At the DFT-r2SCAN level, LaNi2In2 [#12] shows a real part of the dielectric function at 633 nm of -0.76 and an imaginary permittivity ε″ at 633 nm of 16.
At the DFT-r2SCAN level, Ba2In3Ge [#25] shows a real part of the dielectric function at 633 nm of 0.69 and an imaginary permittivity ε″ at 633 nm of 18.
At the DFT-r2SCAN level, Zr3Al2 [#136] shows a real part of the dielectric function at 633 nm of 1.7 and an imaginary permittivity ε″ at 633 nm of 14.
At the DFT-r2SCAN level, CaSc2Pd9 [#166] shows a real part of the dielectric function at 633 nm of -6.2 and an imaginary permittivity ε″ at 633 nm of 19.
At the DFT-r2SCAN level, SrAu10Ga2 [#69] shows a real part of the dielectric function at 633 nm of -17 and an imaginary permittivity ε″ at 633 nm of 17.
At the DFT-r2SCAN level, ordered Ta0.5Nb0.5Fe [#123] shows a real part of the dielectric function at 633 nm of 3.2 and an imaginary permittivity ε″ at 633 nm of 23.
According to DFT-r2SCAN, Hf2CoCu [#225] has a real part of the dielectric function at 633 nm of 1.1 and an imaginary permittivity ε″ at 633 nm of 19.
At the DFT-r2SCAN level, LaHfTaIr2 [#119] shows a real part of the dielectric function at 633 nm of 3.2 and an imaginary permittivity ε″ at 633 nm of 22.
According to DFT-r2SCAN, Ba2PdAg [#123] has a real part of the dielectric function at 633 nm of 5.2 and an imaginary permittivity ε″ at 633 nm of 17.
At the DFT-r2SCAN level, CaMgPt2Ga4 [#38] shows a real part of the dielectric function at 633 nm of -6.3 and an imaginary permittivity ε″ at 633 nm of 18.
According to DFT-r2SCAN, Zr6CoNi [#139] has a real part of the dielectric function at 633 nm of -7.7 and an imaginary permittivity ε″ at 633 nm of 23.
At the DFT-r2SCAN level, Y3ZnIn2 [P4/mmm] shows a real part of the dielectric function at 633 nm of -0.07 and an imaginary permittivity ε″ at 633 nm of 28.